{"compound": "(101)-oriented head-to-tail 90° domain wall in the Pca21 phase of ZrO₂", "system": "a twin that exchanges a and c, by the operation (c,-b,a)", "method": "r²SCAN", "remark": "not checked against measurements", "areal energy density of the domain wall [mJ/m²]": 558.2, "wall-migration barrier for the entire wall advancing one step, each O staying in its own cation tetrahedron [mJ/m²]": 37.9, "polarisation change across the wall, with oxygen remaining in its cation tetrahedron [μC/cm²]": 71.6}
{"compound": "hydroxylated (001) surface of anatase TiO₂ with 4.7 terminal OH groups per nm²", "system": "Ti atom (in C9H21O6Ti; bonded to 3 O, and to 2 O of the surface) of the adsorbed product of the step O-Ti(OiPr)3* + O3 → O-Ti(OiPr)2(OCMe2-OOOH)* (earlier: Ti(OiPr)4 binds at O-H and loses OiPr as iPrOH), coverage 0.78 × 10¹⁴ cm⁻²", "method": "r2SCAN ΔSCF on r2SCAN+rVV10 geometries", "remark": "its lab check passed, but had no case like this; the real surface's full reconstruction is left out; the product may have lower forms; less sure for a transition metal in a compound", "ΔBE(Ti 2p3/2) vs. the substrate peak [eV]": -0.86, "Ti 2p3/2 BE shift from the substrate line (initial-state part only) [eV]": -1.28, "Ti 2p3/2 XPS shift due to final-state effects, measured from the substrate's own peak [eV]": 0.42}
{"compound": "decomposition of adsorbed Al(acac)(CH₃) to adsorbed Al(CH₃) and an adsorbed acetylacetonate ligand on the Al/Co-terminated (110) surface of CoAl", "system": "acac: acetylacetonate", "method": "harmonic transition-state theory on r2SCAN+rVV10//rev-vdW-DF2", "remark": "the same calculation in rev-vdW-DF2 missed its lab check on barriers; the saddle has no imaginary mode on a rigid slab; DFT didn't follow the whole path; the slab's lower magnetic state isn't used", "log10 of the backward rate constant in site⁻¹ s⁻¹ at 300 °C and unit coverages": 8.0}
{"compound": "the gas-phase dissociation TiCl3(OPh)⁻ → TiCl3 + OPh⁻", "method": "ωB97M-V//ωB97X-D3(BJ)", "remark": "not checked against measurements", "ΔE of dissociation at 0 K [eV]": 3.58}
{"compound": "natively oxidised tungsten (modelled by amorphous WO₃ with 4.1 OH per square nanometre) against amorphous SiO₂ with 4.1 OH per square nanometre", "system": "initial uptake of tetraisopropoxohafnium with no inhibitor, precursor gas at 10 Pa", "method": "transition-state theory on HSE06-D3(BJ)//r2SCAN+rVV10 (no better than guessing on published processes)", "remark": "r2SCAN+rVV10 missed its lab check on sticking probabilities; first steps on ideal surfaces, not a film's selectivity; one patch of a glass that a learned potential made; the slab has a lower form; this approach missed its lab check on selectivity; uptake on oxidised W may be too high", "decimal log of the ratio of uptake rates on oxidized W and on SiO₂ at 150 °C": 0.0, "decimal log of the ratio of uptake rates on oxidized W and on SiO₂ at 250 °C": 0.0, "decimal log of the ratio of uptake rates on oxidized W and on SiO₂ at 350 °C": 0.0}
{"compound": "gas-phase reaction Zr(OMe)4(thf) → Zr(OMe)4 + THF", "system": "thf: tetrahydrofuran", "method": "a collision-limit estimate on ωB97M-V//PBE0-D3(BJ)", "remark": "not checked against measurements", "upper limit of log10 k∞ (k∞ in s⁻¹) at 200 °C": 12.4}
{"compound": "SiH₃ on CoSi(100) with mixed Co/Si termination", "system": "surface cell area 1.17 nm²", "method": "rev-vdW-DF2", "remark": "at best metastable in rev-vdW-DF2", "Φ at 7.7 adsorbates per nm² [eV]": 4.86, "q_Bader per adsorbate (average, 7.7 nm⁻²) [e]": -0.01, "Φ at 10.2 adsorbates per nm² [eV]": 5.49, "q_Bader per adsorbate (average, 10.2 nm⁻²) [e]": -0.15}
{"compound": "B-Ta₂O₅", "system": "Cu interstitial (Cuᵢ)", "method": "r2SCAN with HSE06 band edges", "remark": "a lower state may be missing", "ZPL for capture of a valence-band hole (initial charge state +1) [eV]": 2.40, "lattice reorganization energy λ (h⁺ capture, initial q = +1) [eV]": 1.09, "avg. phonon energy (h⁺ capture at q = +1) [meV]": 42, "lower limit on the Huang–Rhys factor for hole capture by a center of charge +1": 25.7, "classical barrier for nonradiative hole capture in charge state +1 [eV]": 0.39, "PL FWHM (300 K, hole capture, initial charge +1) [eV]": 0.62}
{"compound": "one Mo atom on free-standing monolayer 1H-TaS2 with one Ta vacancy", "method": "r2SCAN+rVV10 on rev-vdW-DF2 geometries", "remark": "this method missed its lab check; noisy, as this method makes the sheet falsely magnetic", "maximum binding energy over all sites, relative to the free atom (positive = bound) [eV]": 11.17, "lowest-energy-site energy with respect to an adatom on the pristine monolayer [eV]": -7.36}
{"compound": "Ir_4 cluster on α-cristobalite SiO₂(101) (4.9 NH₂/nm²)", "method": "r2SCAN+rVV10", "remark": "the surface is metastable, as it has a lower form; this method missed its lab check; reactions weren't searched for, so a lower one may exist", "energy difference E(surface bonds broken) − E(lowest intact form) [eV]": -0.78}
{"compound": "Pb single atom + V_Se(top) in free-standing 1H-MoSe₂ monolayer", "method": "HSE06+rVV10 on r2SCAN+rVV10 geometries", "remark": "not checked against measurements", "activation energy for passing through the sheet from above, starting from the landing site [eV]": 6.38, "Eb(bottom→top) through the sheet, referenced to the landing site [eV]": 4.08}
{"compound": "reduced-density amorphous InGaZnO₄ (ρ = 5.24 g cm⁻³)", "system": "Zn atom (with a share of the trapped electrons; neighbours O at 1.89 and 1.95 Å; nearest metal Zn at 2.56 Å; 1.77 Å from the defect) at an O vacancy holding one H (charge -1; as H on metal; the missing O was bonded to 1 In and 2 Zn; nearest metals In at 1.7 Å, Zn at 1.8 Å, Zn at 1.9 Å, Zn at 2.5 Å and Zn at 3.2 Å)", "method": "r²SCAN", "remark": "such values missed their lab check; a learned potential made the glass; metals trap two of the electrons, and in HSE06 such forms are almost never as stable as charge +1", "electric quadrupole interaction constant C_Q(⁶⁷Zn) [MHz]": 46.0, "electric field gradient asymmetry parameter": 0.35}
{"compound": "monoclinic ordered Hf₀.₅Zr₀.₅O₂", "space_group": "Pc", "system": "N interstitial (Nᵢ), polar orthorhombic phase, Hf and Zr in alternate (001) planes, charge 0, spin 1/2, about C1 symmetry, nucleus: Zr with 7 O at 2.02 to 2.25 Å and 1 N at 2.89 Å, 2.89 Å from the atom with the most spin", "method": "PBEsol on HSE06 geometries", "⁹¹Zr nuclear quadrupole coupling constant (NQCC) [MHz]": -25.5, "Voronoi atomic spin population ρ [electrons]": 0.012}
{"compound": "isolated Ga atom on substrate-free 1H-TaS₂ single layer with a through-thickness S divacancy, one S atom missing from each face at the same lateral site", "method": "r2SCAN+rVV10 on rev-vdW-DF2 geometries", "remark": "this method missed its lab check; noisy, as this method makes the sheet falsely magnetic", "maximum binding energy over all sites, relative to the free atom (positive = bound) [eV]": 3.04, "energy of the transition state for crossing the sheet, with the free atom as zero [eV]": -2.14, "lowest-energy-site energy with respect to an adatom on the pristine monolayer [eV]": 0.02, "energy relative to an adatom on the pristine sheet at the transition state for passing through [eV]": 0.93}
{"compound": "ZB InAs", "system": "Fe-on-In substitution (Fe_In), defect conc. 1E20/cm³, zero charge, 5 unpaired e⁻", "method": "HSE06 (partly with r2SCAN force constants) + T-matrix and Boltzmann transport", "remark": "the same calculation in r2SCAN missed its lab check; leaves out scattering by the defect's spin or reorientation", "average inverse relaxation time for phonon-defect scattering at 0.5 THz (mass term only) [ns⁻¹]": 0.014, "average inverse relaxation time for phonon-defect scattering at 1 THz (mass term only) [ns⁻¹]": 0.32, "average inverse relaxation time for phonon-defect scattering at 1.5 THz (mass term only) [ns⁻¹]": 3.7, "average inverse relaxation time for phonon-defect scattering at 2 THz (mass term only) [ns⁻¹]": 22}
{"compound": "Mo (110), bare", "system": "bis(2,4-dimethylpentadienyl)ruthenium adsorbed, 1.12 nm² supercell", "method": "r2SCAN+rVV10", "remark": "the adsorbed molecule has a nearly broken bond", "E_ads of the molecule (negative = bound) [eV]": -4.78}
{"compound": "hydrogenated amorphous silicon carbon nitride (SiCN:H) with 39 at.% H (model composition Si₃₆N₂₂C₂₈H₅₄)", "system": "reaction Si-H + H2S → Si-SH + H2 of one molecule with one Si-H bond, at one 1.49 Å bond picked as typical, with the attacked Si bonded to H at 1.49, N at 1.74, N at 1.75 and C at 1.88 Å, and the leaving H to 1 Si, at the transition state", "method": "r2SCAN+rVV10", "remark": "the glass is a bond-switching model", "imaginary vibrational frequency with the remaining glass atoms frozen [cm-1]": 771, "Si–H distance for the scissile bond (attacked to departing atom) [Å]": 1.93, "Si–S distance (attacked atom to the molecule's S) [Å]": 2.76, "distance between the S of the molecule and the transferred H [Å]": 1.93, "interatomic distance from the departing H to the transferring H [Å]": 0.85}
{"compound": "polar orthorhombic HfO₂ (space group Pca2_1) with 3.12% of the cations replaced by La and 3.12% by Nb", "system": "zero pressure, single Hf₃₀LaNbO₆₄ SQS realization, lowest switching path found with all atoms free to move independently, 32 f.u.", "method": "LDA", "remark": "not checked against measurements", "ferroelectric switching energy barrier [meV per formula unit]": 57.7}
{"compound": "polar orthorhombic (Pca21) ZrO₂ with Sc on 3.12% of the cation sites and F on 1.56% of the anion sites", "system": "0 GPa, Zr₃₁ScO₆₃F quasirandom supercell, single configuration, single domain, 1-axis on the long axis, 3-axis on the polarization vector as defined from cubic fluorite", "method": "GGA-PBEsol", "remark": "not checked against measurements", "elastic modulus C11 [GPa]": 363, "elastic modulus C22 [GPa]": 372, "elastic modulus C33 [GPa]": 363, "elastic modulus C23 [GPa]": 125, "elastic modulus C13 [GPa]": 110, "elastic modulus C12 [GPa]": 144}
{"compound": "a-InGaZnO (In:Ga:Zn = 3:1:1)", "system": "O atom (of a hydroxyl; neighbours In at 2.12 Å (which has 5 O), In at 2.31 Å (6 O); H at 0.979 Å; 0.98 Å from the defect) at interstitial H (charge +1; as a hydroxyl; nearest metals In at 2.5 Å, Ga at 2.6 Å, In at 2.7 Å, In at 2.7 Å and In at 2.8 Å)", "method": "LAK ΔSCF on r2SCAN geometries", "remark": "a learned potential made the glass; without the cell's charged background, about 0.2 eV higher per unit of positive charge", "O 1s chemical shift in binding energy, referenced to the average of all O sites in the defect-free film [eV]": 1.59}
{"compound": "La:Hf₀.₅Zr₀.₅O₂ in the antipolar Pbca phase, 6.25 cation% La, with compensating V_O on 1.56% of O sites", "system": "in-plane lattice fixed to the polar phase's (001) plane at +3% biaxial strain, most stable orientation of this phase, one Hf₁₅Zr₁₅La₂O₆₃ special quasirandom structure", "method": "HSE06 on r2SCAN+rVV10 geometries", "remark": "not checked against measurements", "energy of the highest filled state with respect to the polar Pca2_1 film's, with the anions as the alignment reference [eV]": 0.02, "conduction-band-minimum shift from the polar Pca21 film's value, anion-aligned [eV]": 0.36}
{"compound": "monoclinic YAl₃N₄", "space_group": "Cm", "system": "Fe-on-Y substitution (Fe_Y), ordered alloy, chemical potentials referenced to the elemental phases", "method": "r2SCAN with HSE06 band edges", "remark": "not checked against measurements", "formation energy with the Fermi level at midgap [eV]": 1.88, "most stable charge state with the Fermi level at midgap [e]": 0.00}
{"compound": "intermediate in the aqueous cleavage of the Si-O bond of SiH(OH)2-OSiH3 (a cluster model of hydrogen silsesquioxane) by F⁻", "system": "3 further explicit waters, etchant at 1 mol/L, associative path; at this point: adduct", "method": "B3LYP-D4/C-PCM", "Si–O(leaving group) distance [Å]": 1.763, "Si–F bond distance (new bond) [Å]": 1.769, "new bond–leaving group bond angle [°]": 180}
{"compound": "aqueous conversion of [Te(C6H5O7)(OH)4]⁻ (octahedral, singlet, ligand bound by 1 alcohol O and 1 carboxyl O, protonated at carboxyl O) to [TeO(C6H6O7)(OH)3]⁻ (octahedral, singlet, ligand bound by 1 alcohol O and 1 carboxyl O, protonated at carboxyl O ×2)", "system": "balanced by liquid water; ligand, in any protonation state: citrate", "method": "PBE0-D3(BJ)/SMD//B3LYP-D4 with no outer waters", "remark": "not checked against measurements", "standard-state Gibbs free energy change (25 °C) [kJ/mol]": 3.6}
{"compound": "clean (111)-oriented platinum surface", "system": "one impact of a neutral 14.3 eV Xe atom, incident axis tilted 45° from the surface normal, two top-layer Pt atoms 1.53 and 1.54 Å off axis, slab T = 0 K, depth from the top host atom (+ below, − above)", "method": "r2SCAN molecular dynamics", "remark": "one trajectory, not a mean", "depth of the impinging particle after 86.7 fs of simulation time [Å]": -1.77, "depth of the impinging particle after 90.3 fs of simulation time [Å]": -1.72, "depth of the impinging particle after 128.8 fs of simulation time [Å]": -1.83, "depth of the impinging particle after 184.9 fs of simulation time [Å]": -2.82, "depth of the impinging particle after 239.8 fs of simulation time [Å]": -3.90, "depth of the impinging particle after 276.5 fs of simulation time [Å]": -4.62}
{"compound": "vacancy-compensated Ba-doped Pca2₁ Hf₀.₅Zr₀.₅O₂, Ba on 3.12% of cation sites and vacancies on 1.56% of O sites", "system": "(111) layer strained biaxially by +3%, random alloy modelled by a single Zr₁₆Hf₁₅BaO₆₃ SQS, no domain walls, long axis as 1 and polarization direction as 3, fluorite taken as the nonpolar reference", "method": "LDA", "remark": "not checked against measurements", "elastic modulus C11 [GPa]": 290, "elastic modulus C22 [GPa]": 349, "elastic modulus C33 [GPa]": 351, "elastic modulus C23 [GPa]": 107, "elastic modulus C13 [GPa]": 83, "elastic modulus C12 [GPa]": 104}
{"compound": "loss of one H atom from adsorbed CH₂C(N)CH₂O to the Cu(111) surface, leaving CH₂C(N)CHO* and H*", "method": "harmonic transition-state theory on RPBE//rev-vdW-DF2", "log10(kf/s⁻¹) at 200 °C": 4.5, "log10(kf/s⁻¹) at 300 °C": 6.0, "log10(kf/s⁻¹) at 400 °C": 7.1, "log10 of the backward rate constant in site⁻¹ s⁻¹ at 300 °C and unit coverages": 1.6}
{"compound": "pristine m-WO₃(001)", "system": "ordered monolayer of the amine C18H39N (R-NH2 → RNH2*, R = octadecyl)", "method": "optB88-vdW on rev-vdW-DF2 geometries", "remark": "this kind of calculation missed its lab check", "most favorable packing density by energy per molecule (1.84 or 3.69) [molecules/nm²]": 3.69}
{"compound": "equilibrium [GeF₂(OH)₃]⁻(aq) + H₂O ⇌ [GeF₂(OH)₄]²⁻(aq) + H⁺(aq)", "method": "DLPNO-CCSD(T)/CBS//B3LYP-D4 plus ωB97M-V/SMD solvation with no outer waters and a literature proton hydration energy", "remark": "the same calculation in ωB97M-V/SMD missed its lab check; the method's mean absolute error on like measurements is 4.4 log units", "acid dissociation exponent at 25 °C": 22.0}
{"compound": "orthorhombic TiSi₂", "space_group": "Cmcm", "system": "Si interstitial (Siᵢ)", "method": "r²SCAN", "remark": "not checked against measurements", "ΔVm along a [Å³]": 3.5, "Vineyard attempt frequency along a [THz]": 4.0, "modulus of the transition state's imaginary vibrational frequency for the jump along the a axis [THz]": 3.9}
{"compound": "the gas-phase ion-pair formation e⁻ + MoOF3 → MoOF2⁺ + F⁻ + e⁻", "method": "r2SCAN-D4//ωB97X-D3(BJ)", "remark": "not checked against measurements", "thermodynamic threshold energy at 0 K [eV]": 10.89}
{"compound": "single H atom adsorbed on the bare Ta-terminated θ-TaN(0001) surface", "method": "rev-vdW-DF2", "remark": "not checked against measurements", "adsorption energy relative to the free atom (negative = bound) [eV]": -3.746}